We ran SOGGA on ordered ZrS0.5Se1.25Te0.25 (P3m1) (-1.5% biaxial strain in the (0001) plane, other dimensions held) and found that its N(E) within ~0.4 eV of E_F is 0.211 states/eV per atom.